DFT results

Formula; System; Functional; Remark; Average cation Bader charge in cation layer 1 (counted from the positive polar surface) [e]; Average cation Bader charge in cation layer 2 (counted from the positive polar surface) [e]; Average cation Bader charge in cation layer 3 (counted from the positive polar surface) [e]; Average cation Bader charge in cation layer 4 (counted from the positive polar surface) [e]; Average cation Bader charge in cation layer 5 (counted from the positive polar surface) [e]
slab model of the orthorhombic Pca21 Hf0.5Zr0.5O2 (111) surface (free-standing, 5 cation layers); polar axis c, Hf and Zr in alternate planes, with 1 H2O taken up on each face per 45 Å² cell; r²SCAN+rVV10; not checked against measurements; 2.65; 2.67; 2.67; 2.67; 2.66